DFT results

Task: estimate the DFT (r2SCAN) result for Hf on Si's site next to interstitial Cu in α-quartz SiO2 [P3221] (in its lowest form at each charge) (remark: not checked against measurements).
Answer: minimum eigenvalue of the elastic dipole tensor P(q = +1), electron chemical potential at the VBM (positive for a defect that expands the host) 1.9 eV, elastic dipole tensor, middle principal component, q = +1, EF at VBM, positive if the defect expands the lattice 5.4 eV and largest principal value of the elastic dipole tensor in charge state +1 with the Fermi level at the VBM (positive for lattice expansion) 11.7 eV

Q: What does hybrid DFT (HSE06) give for a Ru interstitial defect (Ru_i) in hafnon (HfSiO4) (in the lowest-energy configuration along its migration path) (remark: the supercell may bias an open shell's anisotropy; not checked against measurements)?
A: The minimum eigenvalue of the elastic dipole tensor P(q = +1), electron chemical potential at the VBM (positive for a defect that expands the host) is 7.2 eV, the elastic dipole tensor, middle principal component, q = +1, EF at VBM, positive if the defect expands the lattice is 12.9 eV and the largest principal value of the elastic dipole tensor in charge state +1 with the Fermi level at the VBM (positive for lattice expansion) is 17.8 eV.

Q: What does DD-r²SCAN give for an O substitutional on C next to a Be substitutional on Si (OC–BeSi) in 4H-SiC (lowest-energy configuration for each charge state) (remark: not checked against measurements)?
A: The lowest principal value of the force dipole tensor at defect charge q = 0 (positive when it dilates the crystal) is -7.5 eV, the P2 (q = 0), elastic dipole tensor eigenvalue with P1 ≤ P2 ≤ P3 (positive for expansion) is -6.4 eV and the P1 in the 0 charge state (elastic dipole principal values ordered P1 ≥ P2 ≥ P3, positive for dilatation of the crystal) is 2.1 eV.

Q: What does DD-r²SCAN give for an Au-vacancy complex (VSi–AuSi) in c-Si (lowest-energy configuration for each charge state)?
A: The minimum eigenvalue of the elastic dipole tensor P(q = -1), electron chemical potential at the VBM (positive for a defect that expands the host) is -32.0 eV, the elastic dipole tensor, middle principal component, q = -1, EF at VBM, positive if the defect expands the lattice is -13.7 eV and the largest principal value of the elastic dipole tensor in charge state -1 with the Fermi level at the VBM (positive for lattice expansion) is -13.7 eV.

Q: What does DD-r²SCAN give for a Ga substitutional on Ge next to an Al substitutional on Ge (GaGe–AlGe) in tetragonal GeO2 (lowest-energy configuration for each charge state) (remark: the supercell may bias an open shell's anisotropy; not checked against measurements)?
A: The lowest principal value of the force dipole tensor at defect charge q = 0 (positive when it dilates the crystal) is -2.6 eV, the P2 (q = 0), elastic dipole tensor eigenvalue with P1 ≤ P2 ≤ P3 (positive for expansion) is 9.4 eV and the P1 in the 0 charge state (elastic dipole principal values ordered P1 ≥ P2 ≥ P3, positive for dilatation of the crystal) is 16.8 eV.

Q: What does hybrid DFT (HSE06) give for Mg on Al's site next to Si on Al's site in alpha-Al2O3 [R-3c] (in its lowest form at each charge) (remark: the pair may not be bound; not checked against measurements)?
A: The minimum eigenvalue of the elastic dipole tensor P(q = -2), electron chemical potential at the VBM (positive for a defect that expands the host) is 7.7 eV, the elastic dipole tensor, middle principal component, q = -2, EF at VBM, positive if the defect expands the lattice is 29.6 eV and the largest principal value of the elastic dipole tensor in charge state -2 with the Fermi level at the VBM (positive for lattice expansion) is 32.0 eV.

Task: estimate the hybrid DFT (HSE06) result for a N vacancy defect next to a Be substitutional on Al (VN–BeAl) in wurtzite AlN [P6_3mc] (lowest-energy configuration for each charge state) (remark: not checked against measurements).
Answer: minimum eigenvalue of the elastic dipole tensor P(q = +1), electron chemical potential at the VBM (positive for a defect that expands the host) -6.7 eV, elastic dipole tensor, middle principal component, q = +1, EF at VBM, positive if the defect expands the lattice -2.0 eV and largest principal value of the elastic dipole tensor in charge state +1 with the Fermi level at the VBM (positive for lattice expansion) 3.4 eV

Q: What does DFT (r2SCAN) give for an In substitutional on Hf next to an In substitutional on Hf (InHf–InHf) in baddeleyite-type HfO2 (lowest-energy configuration for each charge state) (remark: not checked against measurements)?
A: The lowest principal value of the force dipole tensor at defect charge q = 0 (positive when it dilates the crystal) is 1.9 eV, the P2 (q = 0), elastic dipole tensor eigenvalue with P1 ≤ P2 ≤ P3 (positive for expansion) is 9.6 eV and the P1 in the 0 charge state (elastic dipole principal values ordered P1 ≥ P2 ≥ P3, positive for dilatation of the crystal) is 15.1 eV.